First-principles data

In experiments on BaTa2O6 (orthorhombic), the band gap is 4.1 eV. Within mBJ, BaTa$_{2}$O$_{6}$ (barium metatantalate) [P$\bar{3}$1m, #162] is found to have a calculated band gap of 5.64 eV.
BeZnTe$_{2}$ [Pmc2$_{1}$, #26] was studied in evGW@r²SCAN, where its calculated band gap equals 2.88 eV.